Calculated properties

Task: estimate the PBEsol on HSE06 geometries result for a nearest-neighbor Nb_Zr–F_O pair in m-zirconium(IV) oxide (charge +1, spin 1/2, on the O site with 3 Zr at a mean 2.09 Å, about C1 symmetry, nucleus: Nb with 6 O at 1.99 to 2.22 Å and 1 F at 2.23 Å, part of the defect and with the most spin) (remark: transition-metal guests' couplings missed their lab check; much of the isotropic part may be the PAW potential's error; the PAW potential put a test molecule's isotropic part far off; the orbital term is left out, and may be large).
Answer: isotropic hyperfine parameter a(⁹³Nb) -156 MHz

Q: What does r²SCAN+rVV10 give for the etch step (*O)2SiF2 + Cl2(g) → (*O)SiClF2 + *OCl (Cl2 breaking the Si-O back bond; once the site has reacted with 1 HF) on α-quartz SiO₂(101̄0) with 7.6 vicinal silanols per 100 Å² (simulation cell of 1.31 nm²) (remark: charges from the smooth valence density)?
A: The transition-state Bader charge q of the reacting oxygen atom is -1.14 e and the transition-state Bader charge q of the reacting silicon atom is 3.20 e.

Q: What does optB88-vdW//rev-vdW-DF2 give for adsorbed H₂ on the Al-terminated ZrAl₃(110) slab in the D0₂₃ structure (remark: the same calculation in rev-vdW-DF2 missed its lab check on binding energies)?
A: The harmonic Gibbs free energy of adsorption at 10 Pa and 200 °C is 0.62 eV, the harmonic Gibbs free energy of adsorption at 10 Pa and 300 °C is 0.75 eV and the harmonic Gibbs free energy of adsorption at 10 Pa and 400 °C is 0.88 eV.

Task: estimate the DFT-r2SCAN result for amorphous Si₃N₄ with one added Fe atom (for q = 0, averaged over cells with only the lowest-energy site of each counted) (remark: not checked against measurements; a learned potential made the glass; the guest binds to a flaw of the glass in some cells; charge or spin leaves the guest in some cells; an electronic state is unsure).
Answer: solution energy relative to bulk Fe 1.40 eV and formation energy with μ_Fe set to the energy of an isolated Fe atom -3.23 eV

Task: estimate the ωB97M-V/C-PCM//B3LYP-D4 result for the aqueous cleavage of the Si-Si bond of Si(OH)F-Si on an edge of a ten-atom cage cut from silicon and capped with H, as on a (100) face (a cluster model of silicon) by acid hydrolysis with H3O⁺ (extra explicit waters: 3, etchant: 1 M, mechanism: associative) (remark: this method missed its lab check; in ωB97M-V/SMD it lies below a neighboring minimum, so is no barrier from that side; probably too high, as the hydronium must stay beside the bond).
Answer: TS2 free energy referenced to the free reactants (H-transfer step, T = 25 °C) 107.0 kJ/mol and ΔG‡ of TS4 measured from the separated reactants at 25 °C (step with 2 H transfers) 131.9 kJ/mol

Task: estimate the PBEsol ΔSCF on r²SCAN+rVV10 geometries result for a surface Zn atom (bonded to H, 2 F and 2 O; 0.9 Å below the adsorbate-free surface's top heavy atom) beside reacted B2H6 (rearranged) on fluorinated ZnO(101̄0) (wurtzite) with F at 11.9 per nm² (surface concentration Γ = 0.75 nm⁻²) (remark: its lab check passed, but had no case like this; the surface is metastable, as it has a lower form; its calibration, in a metal, may not carry over; other products may be lower).
Answer: EB(Zn 2p3/2) (adsorbate-free surface E_vac = 0, calibrated to one experimental line) 1028.29 eV

Q: What does RPBE ΔSCF on r²SCAN+rVV10 geometries give for a surface Cu atom (bonded to H and 8 Cu; level with the adsorbate-free surface's top heavy atom; one of 3 alike) beside reacted HCl (split into Cl (on Cu) and H (on Cu)) on bare Cu(100) (coverage 0.99 per nm²) (remark: other products may be lower)?
A: The Cu 2p3/2 core-level binding energy relative to EF (calibrated against one experimental peak) is 932.61 eV and the ΔBE(Cu 2p3/2) vs. the substrate peak is -0.20 eV.

Task: estimate the DFT-r2SCAN result for a Ga atom (bonded to 5 O at 1.86 to 2.06 Å) in amorphous In-Ga oxide (In:Ga = 1:5) (defect-free, quenched sample 6) (remark: such values missed their lab check; a learned potential made the glass).
Answer: ⁷¹Ga NMR quadrupolar coupling parameter C_Q 10.4 MHz and EFG asymmetry parameter η 0.72